Simulation summary

formula  case  functional  remark  result
a-InGaZnO$_{4}$ (low density, 5.24 g/cc)  Ga atom (bonded to 4 O at 1.82 to 1.87 Å) (the lower in coupling of 2 such), quenched structure 6, no defects  DFT-r2SCAN  such values missed their lab check; a learned potential made the glass  quadrupole coupling C_Q of ⁷¹Ga 12.6 MHz; field-gradient asymmetry η 0.35
non-crystalline Ga$_{2}$O$_{3}$  Ga atom (bonded to 5 O; to 4 O without the defect; 3.91 Å from the defect) at an O vacancy (charge 0; the missing O was bonded to 3 Ga; nearest metals Ga at 1.7 Å, Ga at 1.9 Å, Ga at 3.1 Å, Ga at 3.2 Å and Ga at 3.7 Å)  LAK on r2SCAN geometries  such values missed their lab check; a learned potential made the glass; includes a lasting rearrangement of the glass  quadrupole coupling C_Q of ⁷¹Ga 13.1 MHz